HSEsol gives SnPm$_{30}$N$_{30}$S (space group R-3) a calculated density of 8.15 g/cc and an energy relative to competing phases of 39 meV per atom.
r2SCAN predicts that Ta$_2$LiN$_3$ (space group P6$_3$/mcm) has a calculated density of 11.29 g/cc, an energy relative to competing phases of -2 meV per atom, a crystal binding energy relative to isolated atoms of 6.66 eV/atom and a density of states at the Fermi level of 0.17 per eV per atom.
r2SCAN+rVV10 predicts that Bi$_2$SrO$_6$ (space group P-31m) has a calculated density of 7.03 g/cc, an energy relative to competing phases of 34 meV per atom and a crystal binding energy relative to isolated atoms of 4.23 eV/atom.
r2SCAN+rVV10 predicts that YNiAl2 (space group Cmcm) has a calculated density of 4.76 g/cc, an energy relative to competing phases of -40 meV per atom, a crystal binding energy relative to isolated atoms of 4.86 eV/atom and a density of states at the Fermi level of 0.38 per eV per atom.
r2SCAN gives Sm$_2$O$_3$ (samaria) (space group C2/m) a calculated density of 7.74 g/cc. As measured, it has a density of 7.43 g/cm³ (monoclinic).
r2SCAN gives Pb3Ge2Se6 (space group R-3c) a calculated density of 6.50 g/cc, an energy relative to competing phases of 22 meV per atom and a crystal binding energy relative to isolated atoms of 3.34 eV/atom.
r2SCAN gives Zr$_{32}$BC$_{24}$N$_7$ (space group P4/mmm) a calculated density of 6.67 g/cc, an energy relative to competing phases of 13 meV per atom, a crystal binding energy relative to isolated atoms of 7.56 eV/atom and a density of states at the Fermi level of 0.17 per eV per atom.
r2SCAN+rVV10 predicts that NiMn3O8·4H2O (space group P-1) has a calculated density of 3.09 g/cc, an energy relative to competing phases of 69 meV per atom and a crystal binding energy relative to isolated atoms of 4.21 eV/atom.